Calculated properties

[optB88-vdW] Ga2Ag2Mg2Ba (R-3m, no. 166), (10-11) facet, 7.8 Å thick film: near-Fermi-level density of states (DOS, window half-width ≈ 0.2 eV) = 0.542 states/eV per atom
[PBEsol] CuNiCa2 (R3m, no. 160), (11-20) facet, 8.1 Å thick film: near-Fermi-level density of states (DOS, window half-width ≈ 0.2 eV) = 0.750 states/eV per atom
[rMGGAC] Sn5In, (010) film, ~14 Å thick ({110} of the parent tetragonal lattice), outermost Sn replaced by Pb: near-Fermi-level density of states (DOS, window half-width ≈ 0.2 eV) = 0.441 states/eV per atom
[HSE06] Bi2In8Au, (100) film, thickness ≈ 8 Å, indices referred to the ordered cell (remark: doubtful): near-Fermi-level density of states (DOS, window half-width ≈ 0.2 eV) = 0.550 states/eV per atom
[PBEsol] SrPd2InSn (P4/nmm), (100) surface, 9.3 Å film: near-Fermi-level density of states (DOS, window half-width ≈ 0.2 eV) = 0.586 states/eV per atom
[vdW-DF-cx] Al4Ni2CoIr (I4mm, no. 107), (100) facet, 10.0 Å thick film: near-Fermi-level density of states (DOS, window half-width ≈ 0.2 eV) = 0.511 states/eV per atom
[BEEF-vdW] CuPtSc (I4mm, no. 107), (110) facet, 9.5 Å thick film: near-Fermi-level density of states (DOS, window half-width ≈ 0.2 eV) = 0.568 states/eV per atom
[r2SCAN+D3(BJ)] Au2SbF8 (C2/m, no. 12), sheet, 2 monolayers: near-Fermi-level density of states (DOS, window half-width ≈ 0.2 eV) = 0.053 states/eV per atom
[r2SCAN] Sn3In (P6_3/mmc, no. 194), (0001) facet, 10.9 Å thick film (remark: doubtful): near-Fermi-level density of states (DOS, window half-width ≈ 0.2 eV) = 0.428 states/eV per atom
[HISS] SnAuPd3, (001) film, around 9 Å in thickness, indices relative to the ordered structure's axes, outermost Sn exchanged for Ag: near-Fermi-level density of states (DOS, window half-width ≈ 0.2 eV) = 0.276 states/eV per atom
[r2SCAN+SOC] PtRu2Ti3 (P4/mmm, no. 123), (110) facet, 8.8 Å thick film: near-Fermi-level density of states (DOS, window half-width ≈ 0.2 eV) = 0.585 states/eV per atom
[LDA] Pt2CoZr (I4/mmm, no. 139): near-Fermi-level density of states (DOS, window half-width ≈ 0.2 eV) = 0.918 states/eV per atom, mean carrier speed at the Fermi energy = 2.476 10⁵ m/s, degree of spin polarisation around EF = -57.69 %, highest spin moment of any atom = 1.273 μB
[HISS] Ni7Ti5 (P-3m1, no. 164), (10-10) facet, 12.4 Å thick film: near-Fermi-level density of states (DOS, window half-width ≈ 0.2 eV) = 0.553 states/eV per atom
[PBEsol] Ir8Ru (I4/mmm, no. 139), (110) facet, 5.7 Å thick film (remark: doubtful): near-Fermi-level density of states (DOS, window half-width ≈ 0.2 eV) = 1.222 states/eV per atom
[BLYP] Hf2NiGe2 (C2/m): near-Fermi-level density of states (DOS, window half-width ≈ 0.2 eV) = 0.511 states/eV per atom
[r2SCAN+SOC] Ir8Nb (I4/mmm, no. 139): near-Fermi-level density of states (DOS, window half-width ≈ 0.2 eV) = 0.812 states/eV per atom
[HSE06] Ni2CoFe2Mn (P4mm, no. 99), (110) facet, 5.2 Å thick film: near-Fermi-level density of states (DOS, window half-width ≈ 0.2 eV) = 0.253 states/eV per atom, highest spin moment of any atom = 4.177 μB
[HSE06] Ag8As (I4/mmm, no. 139), (100) facet, 13.0 Å thick film: near-Fermi-level density of states (DOS, window half-width ≈ 0.2 eV) = 0.294 states/eV per atom
[PBEsol] Au4YLa, (101) film, thickness ~10 Å, Cu replacing the outermost Au atoms: near-Fermi-level density of states (DOS, window half-width ≈ 0.2 eV) = 0.653 states/eV per atom
[PBEsol] Mo2VTi2 (R-3m, no. 166), (0001) facet, 13.5 Å thick film: near-Fermi-level density of states (DOS, window half-width ≈ 0.2 eV) = 1.232 states/eV per atom
[optPBE-vdW] Pd2YbSi (Pnma, no. 62), (010) facet, 10.3 Å thick film: near-Fermi-level density of states (DOS, window half-width ≈ 0.2 eV) = 0.506 states/eV per atom
[PBEsol] AlNb4GeC2 (P-6m2, no. 187), (11-20) facet, 4.7 Å thick film (remark: doubtful): near-Fermi-level density of states (DOS, window half-width ≈ 0.2 eV) = 0.455 states/eV per atom
[PBEsol] Al4Co2Ru3Ta (Amm2, no. 38), (010) facet, 6.3 Å thick film: near-Fermi-level density of states (DOS, window half-width ≈ 0.2 eV) = 0.767 states/eV per atom, degree of spin polarisation around EF = -4.29 %, highest spin moment of any atom = 0.247 μB
[v2-sregTM] Pd8Ta (I4/mmm, no. 139), (100) facet, 8.2 Å thick film: near-Fermi-level density of states (DOS, window half-width ≈ 0.2 eV) = 1.009 states/eV per atom